According to DFT-LDA, AgAl3AsPTe2 [No. 24] (remark: doubtful: it includes the strain energy of another functional's geometry) has a mixing enthalpy with respect to P-4m2 AgAl3As2Te2 and P-4m2 AgAl3P2Te2 of 0.489 meV atom⁻¹.
According to DFT-LDA, Ag2Al6AsP3Te4 [No. 42] (remark: doubtful: it includes the strain energy of another functional's geometry) has a mixing enthalpy with respect to P-4m2 AgAl3As2Te2 and P-4m2 AgAl3P2Te2 of 0.997 meV atom⁻¹.